First-principles data

Q: What does optB88-vdW//rev-vdW-DF2 give for the surface step Mo(CO)6* + O* → Mo(CO)5* + CO2* on the (321) face of molybdenum (remark: this method puts whole depositions too far uphill)?
A: The surface reaction energy ΔE, each adsorbate in its own cell is 0.21 eV.

Task: estimate the scalar-relativistic MP2 result for the He + Xe system (two neutral atoms in free space) (lowest electronic state found, relative to the separate atoms) (remark: the same calculation in r2SCAN missed its lab check on noble gases' repulsion below 80 eV).
Answer: pair interaction energy at an interatomic distance of 0.15 Å 3670.1 eV, pair interaction energy at an interatomic distance of 0.2 Å 2198.1 eV, pair interaction energy at an interatomic distance of 0.25 Å 1412.6 eV, pair interaction energy at an interatomic distance of 0.3 Å 946.3 eV, pair interaction energy at an interatomic distance of 0.35 Å 660.5 eV and pair interaction energy at an interatomic distance of 0.4 Å 480.2 eV

Task: estimate the HSE06 on r2SCAN geometries result for a Ga atom (bonded to 4 O; 2.31 Å from the defect) at interstitial H (charge -1; as a hydroxyl; nearest metals Ga at 2.3 Å, In at 2.5 Å, In at 2.8 Å, In at 3.1 Å and In at 3.4 Å) in indium gallium oxide (amorphous, 1 In per 1 Ga) (remark: such values missed their lab check; a learned potential made the glass; metals trap two of the electrons, and in HSE06 such forms are almost never as stable as charge +1; includes a lasting rearrangement of the glass).
Answer: ⁷¹Ga C_Q 14.0 MHz

Q: What does r2SCAN+rVV10 give for the etch step (*O)2(*SiF)SiF + F(g) → (*O)(*SiF)SiF2 + *O• (F• breaking the Si-O back bond, from the Si side; O inserted in two of its back bonds) on Si(100)-(2×1):F with one F on each dimer atom (1.18 nm² cell) (remark: its electronic state is in doubt; the saddle covers only a later part of the step)?
A: The ZPE correction to the activation energy (from the start of the reaction path) is -0.02 eV and the ZPE correction to ETS (referenced to separated reactants) is 0.02 eV.

Task: estimate the HSE06 ΔSCF on r2SCAN+rVV10 geometries result for a surface O atom (bonded to H and Si, and to Hf of the adsorbate; 0.3 Å below the adsorbate-free surface's top heavy atom) beside intact adsorbed HfBr4 on dehydrated amorphous SiO2 with strained, exposed Si sites and 1.4 free OH/nm² (coverage 0.69 per nm²) (remark: its lab check passed, but had no case like this; one small patch, and a learned potential made the glass; the surface is metastable, as it has a lower form; at best metastable, as a reacted form is lower).
Answer: O 1s XPS binding energy referred to the vacuum level of the surface before adsorption and calibrated to a single measured peak 539.56 eV and XPS chemical shift of O 1s from the substrate component 1.40 eV

Q: What does r2SCAN+rVV10 give for HfO2:Y,Nb (6.25 and 6.25 cat%, respectively) in the monoclinic P21/c phase (clamped to the polar phase's (001) plane at +2% biaxial strain, in its own lowest orientation, one quasi-random Hf28Y2Nb2O64 cell)?
A: The mean Bader charge on Y atoms is 2.24 e, the mean Bader charge on Hf atoms is 2.72 e, the mean Bader charge on Nb atoms is 2.88 e and the mean Bader charge on O atoms is -1.35 e.

Task: estimate the rev-vdW-DF2 result for the transition state for diffusion of H into the Al/Ni-terminated NiAl(110) surface (1.4 H atoms/nm², between its most stable site up to 2.15 Å deep and that 2.15 to 4.3 Å deep).
Answer: ν⊥(H) (lower of two modes perpendicular to the path, fixed host) 1460 cm^-1 and H vibrational frequency (higher of two transverse modes, frozen lattice) 1529 cm^-1

Task: estimate the r2SCAN + T-matrix and Boltzmann transport result for Ta at the Zn position in zinc(II) oxide (charge +3, no free-carrier scattering, 1e20 defects/cm³) (remark: this method missed its lab check on dopants that give free carriers; the defect's scattering is probably a little low).
Answer: average phonon-defect scattering rate at 1.5 THz 69 ns⁻¹, average phonon-defect scattering rate at 2 THz 46 ns⁻¹, average phonon-defect scattering rate at 3 THz 120 ns⁻¹ and average phonon-defect scattering rate at 4 THz 110 ns⁻¹

Q: What does ωB97M-V//r2SCAN+rVV10 give for the ligand transfer F* + HCl → Cl* + HF, which hands Cl to a top Zr atom (originally bonded to 5 F and 3 O) on fluorinated (-111)-oriented slab of monoclinic ZrO2 with 18.0 × 10¹⁴ fluorine atoms per cm² (1.33 nm² cell) (remark: not checked against measurements; the ligand ends on another atom; the starting site has a lower form; the surface is metastable, as it has a lower form)?
A: The E_rxn, isolated reactants to isolated products is 0.34 eV.

Q: What does detailed balance with unit sticking on RPBE//rev-vdW-DF2 give for CH3N(CH3)CH2CH2NCH2(ads) on NiSi(111) with Ni/Si termination (remark: the same calculation in rev-vdW-DF2 missed its lab check on binding energies)?
A: The log₁₀ of the desorption rate coefficient in s⁻¹ at 200 °C is 10.8, the log₁₀ of the desorption rate coefficient in s⁻¹ at 300 °C is 12.5 and the log₁₀ of the desorption rate coefficient in s⁻¹ at 400 °C is 13.7.

Task: estimate the ωB97X-D3(BJ) result for the transition state of the gas-phase protolysis Ir(acac)(CO)2 + HI → IrI(CO)2 + Hacac (singlet path; Hacac: acetylacetone (enol), acac: acetylacetonate).
Answer: breaking Ir–O bond length 2.08 Å, Mayer bond index of the breaking Ir···O bond 0.65, breaking H–I bond length 2.03 Å, Mayer bond index of the breaking H···I bond 0.43, r(Ir–I) for the bond being formed 3.24 Å and MBO(Ir···I) for the bond being formed 0.28

Task: estimate the PBEsol ΔSCF on r2SCAN+rVV10 geometries result for a C atom (in C3H9Si; bonded to 3 H and Si, and to W of the surface; one of 2 alike) of reacted SiHMe3 (split into C3H9Si (on W) and H (on W)) on bare W(110) (coverage 0.88 per nm²) (remark: not checked against measurements; other products may be lower).
Answer: core-level C 1s binding-energy shift (relative to C bonded to 3 H and Si in gaseous SiHMe3, after adding the adsorbate-free surface's work function) -1.13 eV

Task: estimate the transition-state theory on r2SCAN+rVV10 (no better than guessing on published processes) result for the initial uptake of (diisopropylamino)silane after the inhibitor aniline (100 Pa; a full layer wherever it stays) on bare W(110) vs. amorphous Si3N4 (4.3 nm⁻² NH2, 4.3 nm⁻² NH) (precursor at 10 Pa) (remark: this method missed its lab check on sticking probabilities; first steps on ideal surfaces, not a film's selectivity; one patch of a glass that a learned potential made; the slab has a lower form; this approach missed its lab check on selectivity; uptake on Si3N4 may be too low; uptake on W(110) may be too high).
Answer: base-10 logarithm of the uptake rate on W(110) relative to Si3N4 at 150 °C 12.6, base-10 logarithm of the uptake rate on W(110) relative to Si3N4 at 250 °C 11.4 and base-10 logarithm of the uptake rate on W(110) relative to Si3N4 at 350 °C 10.6

Q: What does optB88-vdW//rev-vdW-DF2 give for H loss from cyclo[CH2CH2CHCHCH2CHCHCH]* to the surface, giving cyclo[CH2CHCHCH2CHCHCHCH]* + H*, on Cu(111) (remark: not checked against measurements)?
A: The surface reaction energy ΔE, each adsorbate in its own cell is 0.45 eV.

Task: estimate the rev-vdW-DF2//r2SCAN+rVV10 result for the reaction Hf* + CH3SH(g) → Hf(SCH3)* + H* (on O) at a top Hf atom (originally bonded to 6 O) on clean m-HfO2(-111) (1.31 nm² cell) (remark: not checked against measurements).
Answer: ΔE of ligand uptake -1.63 eV

Q: What does r2SCAN meta-GGA give for CrB-type zirconium monosilicide (remark: not checked against measurements)?
A: The e-ph coupling constant is 0.169, the λtr along the a axis is 0.163, the b-axis transport EPC constant is 0.171, the transport EPC constant λtr (c axis) is 0.169 and the ωln (log-averaged phonon frequency) is 25.3 meV.

Task: estimate the HSE06 on r2SCAN geometries result for SiGe (F-43m) with a substitutional aluminum concentration of 1.5×10²¹ cm⁻³ (6.25% of the silicon sublattice) (ordered alloy, periodic array of neutral dopants, at the undoped r2SCAN lattice, no spin-orbit coupling) (remark: this method missed its lab check).
Answer: plasma effective mass of holes (undoped host, rigid bands, same carrier density) 0.349 m0 and unscreened plasma energy Ep for an equal density of holes in the frozen band structure of the undoped crystal 2.41 eV

Q: What does HSE06 (partly with r2SCAN force constants) + T-matrix and Boltzmann transport give for Ga on In's site in zinc-blende InP (space group F-43m) (neutral, 1e20 defects/cm³) (remark: the same calculation in r2SCAN missed its lab check)?
A: The average defect scattering rate of 0.5 THz phonons from mass contrast alone is 0.0070 ns⁻¹, the average defect scattering rate of 1 THz phonons from mass contrast alone is 0.14 ns⁻¹, the average defect scattering rate of 1.5 THz phonons from mass contrast alone is 1.1 ns⁻¹, the average defect scattering rate of 2 THz phonons from mass contrast alone is 7.1 ns⁻¹ and the average defect scattering rate of 3 THz phonons from mass contrast alone is 42 ns⁻¹.

Q: What does r2SCAN (VASP) give for yttrium on an aluminum site at a coherent twin boundary (CTB) on (111) in cubic aluminum (space group Fm-3m)?
A: The defect relaxation volume away from the fault, in the bulk-like region is 18.1 Å^3.

Task: estimate the r2SCAN meta-GGA result for antipolar orthorhombic (Pbca) Hf0.5Zr0.5O2 doped with 6.25 cat.% Y, charge-compensated by oxygen vacancies on 1.56% of the O sites (clamped to the polar phase's (111) plane at 0% biaxial strain, in its own lowest orientation, one quasi-random Hf15Zr15Y2O63 cell) (remark: not checked against measurements).
Answer: shortest cell edge in the pseudocubic setting 5.048 Å, intermediate edge length of the pseudocubic cell 5.111 Å and longest pseudocubic lattice parameter 5.263 Å

Task: estimate the DFT-LDA result for (Zn, Zr)-codoped GaN in the rocksalt structure (12.5% and 12.5% of cation sites, respectively) (stress-free, one quasi-random Ga36Zn6Zr6N48 cell) (remark: not checked against measurements).
Answer: lattice parameter a 4.256 Å

Task: estimate the r2SCAN-D4//ωB97X-D3(BJ) result for the reaction C2HCl3(g) + e⁻ → CCl2(g) + CHCl⁺(g) + 2e⁻ (parent molecule: trichloroethylene).
Answer: reaction threshold energy from thermochemistry at 0 K 14.78 eV

Q: What does r2SCAN meta-GGA give for tetragonal (P42/nmc) ZrO2:Sc,F with Sc at a cation-site fraction of 3.12% and F at an anion-site fraction of 1.56% (stress-free, one quasi-random Zr31ScO63F cell) (remark: the same calculation in r2SCAN+rVV10 missed its lab check)?
A: The mean static dielectric constant at fixed strain is 59.5, the lowest principal static dielectric constant at constant strain is 18.1, the intermediate principal value of the clamped static dielectric tensor is 75.6 and the maximum principal value of the clamped static dielectric tensor (constant strain) is 84.7.

Q: What does scalar-relativistic MP2 give for the P + Sr system (two neutral atoms in free space) (lowest electronic state found, relative to the separate atoms) (remark: not checked against measurements)?
A: The pair interaction energy at an interatomic distance of 0.2 Å is 10594.0 eV, the pair interaction energy at an interatomic distance of 0.25 Å is 6512.2 eV, the pair interaction energy at an interatomic distance of 0.3 Å is 4241.7 eV, the pair interaction energy at an interatomic distance of 0.35 Å is 2919.0 eV, the pair interaction energy at an interatomic distance of 0.4 Å is 2106.2 eV and the pair interaction energy at an interatomic distance of 0.45 Å is 1559.4 eV.

Task: estimate the ωB97M-V without VV10//ωB97X-D3(BJ) result for gaseous Ti(CF3)(OMe)3 (name: trimethoxo(trifluoromethyl)titanium) (remark: not checked against measurements).
Answer: static isotropic electronic polarizability α_iso 16.2 Å^3

Q: What does HSE06 hybrid DFT give for Sn_Ga-H complex near the a-Al2O3/a-InGaZnO4 interface (2.5 Å into the amorphous InGaZnO4 from interface 1) (remark: one site in one model; includes a wider rearrangement of the stack; not checked against measurements)?
A: The passivation energy with respect to molecular H2 for EF at midgap of amorphous InGaZnO4 (exothermic < 0) is -1.97 eV.

Q: What does G0W0@r2SCAN + r2SCAN relaxation energies give for Na at the Ge position in zinc-blende GeSi (space group F-43m) (remark: not converged with the cell's size; not checked against measurements)?
A: The (−1/−2) CTL above the VBM is 0.87 eV.

Task: estimate the r2SCAN meta-GGA result for an O atom (bonded to 2 Ga and 1 Zn at 1.85 to 1.95 Å) in non-crystalline In–Ga–Zn oxide with [In]:[Ga]:[Zn] = 1:1:2 (defect-free, quenched sample 3) (remark: such values missed their lab check; a learned potential made the glass).
Answer: nuclear quadrupole coupling constant C_Q of ¹⁷O 3.52 MHz and electric field gradient asymmetry parameter 0.78

Q: What does HSE06 hybrid DFT give for an O–O defect pair (O_i–O_i) in β-gallia (in its lowest form at each charge) (remark: not checked against measurements)?
A: The algebraically smallest eigenvalue of Pij, the elastic dipole tensor, in the 0 charge state (positive if the crystal expands) is 8.5 eV, the intermediate eigenvalue of the elastic dipole tensor in charge state 0 (positive for lattice expansion) is 13.6 eV and the highest principal component of the elastic dipole tensor, P_max (charge state 0, positive for expansion of the host) is 44.1 eV.

Task: estimate the TASK on r2SCAN+rVV10 geometries result for (0001)-oriented wurtzite Al0.67Sc0.33N between shorted (111)-oriented aluminum electrodes (8 cation planes thick, ordered alloy with zigzag chains of the rarer cation, fcc Al strained to fit the film, abrupt single-domain model, with 2/3 N added for each outermost cation at its top interface, polarized away from the top interface) (remark: the same calculation in HSE06 missed its lab check; an electrode reconstructed).
Answer: Schottky barrier for electrons ΦBn (P away from the contact) 1.32 eV, Schottky barrier for electrons ΦBn (P toward the contact) 1.44 eV, hole SBH at the interface on the tail side of the polarization vector 2.61 eV and hole SBH at the interface on the head side of the polarization vector 2.49 eV

Task: estimate the r2SCAN+rVV10 + SOC result for B on S's site in free-standing monolayer 1T-HfS2 (remark: depends on the cell's size; such values missed their lab check).
Answer: (0/−2) CTL above the VBM 1.71 eV, (0/−2) CTL below the CBM -0.15 eV and ε(0/-2) vs. vacuum -4.93 eV

Q: What does RPBE//rev-vdW-DF2 give for the reaction CNH2* → NH2* + C* on Al-terminated γ-TiAl(110)?
A: The ETS − EIS, with the adsorbed reactant as initial state is 0.64 eV.